crystal	system	method	remark	XPS chemical shift of Zr 3d5/2 from the substrate component [eV]
hydroxylated monoclinic ZrO2(-111) surface (4.5 bridging OH/nm²)	surface Zr atom (bonded to 6 O, and to N of the adsorbate; 1.5 Å below the adsorbate-free surface's top heavy atom) beside intact adsorbed NMe3, adsorbed at an areal density of 0.75/nm²	PBEsol ΔSCF on r²SCAN+rVV10 geometries	its lab check passed, but had no case like this; less sure for a transition metal in a compound	-0.19